First-principles data

| Compound | Symmetry | Functional | Formation energy [eV per atom] |
|---|---|---|---|
| Y4C5 | Pbam | GGA-PBEsol | -0.4 |
| K4BaTa6Si4O26 | No. 38 | r²SCAN | -3.1 |
| NaScTiO4 | No. 26 | r2SCAN+rVV10 | -3.3 |
| La8Ti8Sb7AsO48 | No. 149 | HSE06 | -2.7 |
| Y3Zn4Al7 | C2/m | r²SCAN | -0.5 |
| TiNiSi-type LaPtSn | Pnma | r²SCAN | -1.1 |
| TbTi2Ga4 | No. 139 | revTPSS | -0.6 |
| SnMoO2 | P3m1 | rev-vdW-DF2 | -1.3 |